Formula & Symmetry & Functional & Remark & Result & lab value \\
\hline
sodium metasilicate & Cmc2$_1$ & r²SCAN & - & band gap pressure coefficient 72.8 meV/GPa; computed V(dE_g/dV) -5.01 eV; computed volume deformation potential of the minimum direct band gap -5.53 eV; hydrostatic bulk modulus 68.8 GPa & - \\
Li3PdSc3O8 & R-3m & r²SCAN & - & conduction-band effective mass 0.98 m₀ & - \\
Cu3 F12 K2 Zn1 & R$\bar{3}$m & r²SCAN & - & shortest Cu–F distance 1.88 Å; shortest Zn–F distance 2.01 Å; shortest K–F distance 2.90 Å & - \\
As1 Ba2 Rh1 & Amm2 & r2SCAN+rVV10 & - & electron occupation of the 4p subshell per arsenic atom 4.5; occupied As 4p band centre relative to E$_F$ -2.76 eV & - \\
As2 Cs2 Lu1 Na1 & Ibam & r2SCAN+rVV10 & - & ΔE$_f$ -1.0 eV atom⁻¹ & - \\
Ir3 Ru2 & P2$_1$/m & r²SCAN & - & volume 14 A^3/atom & - \\
Al1 Au1 Mo1 Ti1 & Pmmm & r²SCAN & - & bulk modulus B 179 GPa & - \\
La2 Pd1 Rh4 Sb3 & P$\bar{4}$m2 & r²SCAN & - & avg. Im ε$_{inter}$ for λ from 800 to 2500 nm 32 & - \\
Al1 Rh5 Ti2 & Pbam & r²SCAN & - & elastic stiffness constant C$_{44}$ 139 GPa; elastic stiffness constant C$_{55}$ 146 GPa; elastic stiffness constant C$_{66}$ 73.1 GPa & - \\
Bi1 Sb1 Sc2 Ti2 & I4mm & r²SCAN & - & Drude plasma frequency 2.21 eV; root-mean-square Fermi velocity 2.57 ×10⁵ m/s; ρ$_{0λ}$ product 27.4 ×10⁻¹⁶ Ω m²; smallest principal plasma frequency 1.77 eV; ω$_p$,max 2.40 eV; resistivity × MFP along the best axis 23.3 ×10⁻¹⁶ Ω m² & - \\
At2 Mn1 O6 & P2$_1$ & r2SCAN+U & - & hole effective mass along the c axis 1.3 m₀; hole effective mass along the b axis 3.3 m₀; hole effective mass along the a axis 5.7 m₀ & - \\
C$_{16}$H$_{28}$MnN$_{10}$O$_{10}$ & P$\bar{1}$ & r2SCAN+rVV10 & - & average partial charge on manganese by Bader partitioning 1.58 e; average partial charge on carbon by Bader partitioning 0.65 e; average partial charge on oxygen by Bader partitioning -1.29 e; average partial charge on nitrogen by Bader partitioning -0.86 e; average partial charge on hydrogen by Bader partitioning 0.34 e & - \\
Co1 F6 Sc1 Tl1 & C2/m & r2SCAN+U & - & electron effective mass along c 0.68 m₀; effective mass of electrons along the crystallographic b axis 3.2 m₀; electron effective mass m* parallel to the reciprocal axis a* 11 m₀ & - \\
Ti2 Zn1 & Cmcm & r²SCAN & - & ε$_1$ at 633 nm 0.43; ε$_2$ at 633 nm 24 & - \\
Cu1 S4 V2 & Fd$\bar{3}$m & r²SCAN & - & average Bader volume per Cu atom 13.1 Å³; average Bader volume per V atom 9.3 Å³; average Bader volume per S atom 22.0 Å³ & - \\
Cu1 Ga1 Mg6 & I4/mmm & r²SCAN & - & Cu 3d partial density of states at the Fermi level per eV per Cu atom 0.073; Ga 4s partial density of states at the Fermi level per eV per Ga atom 0.065; Ga 4p partial density of states at the Fermi level per eV per Ga atom 0.46 & - \\
iron(III) chloride & P312 & r2SCAN+U+rVV10 & - & elastic stiffness constant C$_{11}$ 59.2 GPa; elastic stiffness constant C$_{12}$ 18.6 GPa; elastic stiffness constant C$_{13}$ 3.9 GPa; elastic stiffness constant C$_{33}$ 26.3 GPa; elastic stiffness constant C$_{44}$ 4.8 GPa; elastic stiffness constant C$_{15}$ 0.7 GPa & - \\
Rh4Cu3Sb & I4/mmm & r²SCAN & - & electronic density of states at the Fermi level N(E$_F$) 1.06 per eV per atom & - \\
C13H12ClN3O3 & Cc & r2SCAN+rVV10 & - & volume 10 A^3/atom & - \\
Co1 Ga2 La1 Ru1 & I$\bar{4}$m2 & r²SCAN & - & electron occupation of the 4d subshell per ruthenium atom 7.5; occupied Ru 4d band centre relative to E$_F$ -1.97 eV; electron occupation of the 4s subshell per gallium atom 1.1; occupied Ga 4s band centre relative to E$_F$ -6.77 eV; electron occupation of the 4p subshell per gallium atom 2.2; occupied Ga 4p band centre relative to E$_F$ -2.62 eV & - \\
As2 Fe12 Ge3 & R32 & r²SCAN & - & volume 13 A^3/atom & - \\
Br8 Cd1 Tl2 U1 & P2/m & r2SCAN+U & - & ΔE$_f$ -1.2 eV atom⁻¹ & - \\
olivine cobalt(II) orthosilicate & - & r2SCAN+U & - & modulus of rigidity (G) 62.0 GPa; Young's modulus (Y) 163 GPa; Poisson's ratio (μ) 0.32; calculated density 4.70 g/cm³; hydrostatic bulk modulus 146 GPa; Ranganathan–Ostoja-Starzewski anisotropy index 0.24 & shear modulus = 62 GPa (olivine, single crystal, 298 K, isotropic average), Poisson's ratio = 0.316 (olivine, single crystal, 298 K, Hill average of single-crystal constants, resonance), density = 4.719 g/cm³ (olivine, X-ray cell), bulk modulus = 148 GPa \\
NiCu2Zn5 & I4/mmm & r²SCAN & metallic, and in good metals electrons carry most of the heat & B/G 3.24; v$_l$ 4.72 km s⁻¹; shear sound velocity 2.21 km s⁻¹; average elastic wave velocity v$_m$ 2.48 km s⁻¹; Debye temperature T$_D$ 319 K; minimum lattice thermal conductivity 0.94 W/m·K & - \\